First-principles data

compound; case; functional; remark; lower limit of log10 of the uptake rate on Cu(111) over that on AlN (150 °C); lower limit of log10 of the uptake rate on Cu(111) over that on AlN (250 °C); lower limit of log10 of the uptake rate on Cu(111) over that on AlN (350 °C)
bare Cu(111) versus AlN(0001), with NH2 on three in four of the top Al atoms and NH3 on the rest; initial uptake of bis(cyclopentadienyl)dimethylhafnium with no inhibitor, precursor at 10 Pa; transition-state theory on r²SCAN+rVV10 (no better than guessing on published processes); "this method missed its lab check on sticking probabilities; first steps on ideal surfaces, not a film's selectivity; the limits are for a further step that takes 1 s or no time; this approach missed its lab check on selectivity; uptake on AlN is rough; uptake on Cu(111) may be too high"; 18.7; 15.3; 13.0